{"compound": "AgLiCdO₂", "space_group": "C2/m", "method": "MGGAC", "remark": "doubtful", "directionally averaged hole effective mass (harmonic mean) [m_e]": 0.380}
{"compound": "LaN₂", "space_group": "C2/c", "method": "HSE06", "average volume per atom [Å³ per atom]": 14.5}
{"compound": "Cu₃As₂O₈", "space_group": "P1̄", "method": "MS0", "remark": "not the ground state; doubtful: it includes the strain energy of another functional's geometry", "ΔH_f [eV/atom]": -1.10, "measured": "Cu3As2O8 (P21/c): formation enthalpy -1522.6 kJ/mol (298 K)"}
{"compound": "In₂Al₂P₃As", "space_group": "R3m", "method": "DD-RSH-CAM", "calculated minimum direct band gap [eV]": 1.774}
{"compound": "CsAgPdO₂", "space_group": "C2/m", "method": "PBEsol", "softest optical mode frequency at q = 0 (negative if unstable) [cm^-1]": -25.44}
{"compound": "HfSnO₄", "space_group": "Cmmm", "system": "under biaxial strain of -3% in the (001) plane", "method": "PET-OMAD-S (machine-learned potential)", "average volume per atom [Å³ per atom]": 11.8}
{"compound": "Rb₄HClBr₂", "space_group": "P2/m", "system": "-1% uniaxial deformation along [001]", "method": "CHGNet 0.3.0+D3(BJ) (machine-learned potential)", "average volume per atom [Å³ per atom]": 36.7}
{"compound": "wurtzite zinc selenide", "space_group": "P6₃mc", "system": "+3% strain along the [11̄00] axis, no transverse cell relaxation", "method": "HSE06", "calculated minimum direct band gap [eV]": 2.305, "measured": "unstrained ZnSe (wurtzite, P63mc): band gap 2.8 eV (0 K, direct)"}